Ta2WN3 in P-6m2, neutral N vacancy (next to 6 Ta), 24-atom cell / r²SCAN+SOC / electronic density of states near the Fermi level (within about 0.4 eV): 0.338 states/eV per atom
monoclinic Al6Co5Ni in P2/m, (100) face, film 18.0 angstroms in thickness / DFT (PBEsol) / electronic density of states near the Fermi level (within about 0.2 eV): 0.548 states/eV per atom